Simulation summary

We ran r2SCAN on rescaled PBEsol geometries on cleavage along a (0001) plane doped with Zr at Co sites in Co (P6₃/mmc) (1 Zr per 4 primitive in-plane unit cells (planar density 4.78 × 10¹⁴ cm⁻²), electrically neutral cell, fracture plane between layers initially 1.98 Å apart) (remark: not checked against measurements) and found that its rigid ΔW_sep per Zr atom (doped minus pure crystal) is -0.39 eV, its peak tensile stress in unrelaxed cleavage, approximated by the stress at PBEsol's peak-stress opening is 30.1 GPa and its peak traction change Δσ_max/σ_max,0 relative to the pure crystal (estimated at the PBEsol peak opening) is -13.4 %.